[PBEsol] Si₃CSn₂ (P3m1), In_Si (next to 1 Si and 3 Sn), sublattice concentration 1/12: substitutional energy = 0.59 eV